Calculated properties

surface obtained by adding 7.2 F atoms per nm² to bare Mo(110), recoil ejection of MoF from the surface, kick along the outward normal to the group MoF as a whole with ligands that it shared with its neighbours, which has 10 Mo-Mo, 1 Mo-F and 2 F-Mo bonds to the surface and whose Mo lies 1.40 Å below the highest atom, 0.84 nm² cell at 0 K, one trajectory after a recoil of 9.206 eV / r²SCAN molecular dynamics / MoF kinetic energy perpendicular to the surface at 158.82 fs 0.77 eV / MoF kinetic energy perpendicular to the surface at 211.13 fs 0.42 eV / MoF kinetic energy perpendicular to the surface at 279.78 fs 0.24 eV